Compound; Symmetry; Case; Method; Remark; Result
MoP; P-6m2; interstitial Al; RPBE on r²SCAN geometries; not checked against measurements; solution energy of Al relative to bulk Al 4.55 eV
Ru; No. 194; interstitial H at the coherent twin boundary on (10-12); r2SCAN; not checked against measurements; minimum segregation energy over the fault sites (E_seg < 0 when bound) -0.110 eV
clean (111) facet of Cu; -; "(cyclopentadienyl)tris(dimethylamido)hafnium adsorbed on a full inhibitor layer of butanethiol (bound by BuSH → C4H9S* + ½ H2; 6.1 per nm²), in-plane cell area 1.48 nm², pressure of the gas 10 Pa"; transition-state theory on optB88-vdW//r²SCAN+rVV10; "not checked against measurements; with estimated vibrations"; log10 of the equilibrium fractional coverage by the intact molecule at 250 °C, ignoring reactions -9.2
Ta(NtBu)(NMe2)3 adsorbed on hydroxylated α-Al2O3(0001), with 15.3 bridging OH per nm²; -; coverage 0.73 per nm², intact; rev-vdW-DF2//r²SCAN+rVV10; not checked against measurements; adsorption energy, defined as E(adsorbate/surface) − E(surface) − E(free adsorbate) -0.89 eV
CH3N* dissociation into CH2N* and H* on the Si-terminated C49-TiSi2(021) surface (a < c < b); -; -; optB88-vdW//rev-vdW-DF2; the same calculation in rev-vdW-DF2 missed its lab check; E_a from the adsorbed reactant 0.99 eV
ZnInGaO4; R3m; Nb on In's site, ordered model, charge +2, no free-carrier scattering, 1e20 defects/cm³, averaged over directions; r²SCAN + T-matrix and Boltzmann transport; "this method missed its lab check on dopants that give free carriers; the defect's scattering is probably a little low; the change in the bonds probably reaches beyond the atoms calculated; the real, disordered material conducts heat much less well"; "κ_ph at T = 200 K 32.8 W m-1 K-1; κ_ph at T = 400 K 14.8 W m-1 K-1; κ_ph at T = 600 K 9.75 W m-1 K-1"
one extra Ru atom in organosilicate glass (SiCOH) with a 1:1 methyl:Si ratio; -; q = 0, mean over supercells; PBEsol on r²SCAN geometries; "not checked against measurements; the glass is a bond-switching model; a saddle is unconfirmed; a lower path may be missing; an electronic state is unsure"; E_m (10 Å, from lowest-energy site) 3.27 eV
N_O in amorphous In-Ga-Zn-O (In:Ga:Zn = 2:1:2); -; where the host O had bonds of 1.82 Å to Ga and 2.17, 2.27 and 2.31 Å to In, Fermi level at the bottom of the conduction band, with respect to 1/2 N2 and 1/2 O2; HSE06; "a learned potential made the glass; not checked against measurements, and a related check on crystals missed; a single hole may be bound too weakly; one site in one model"; formation energy at charge 0 4.78 eV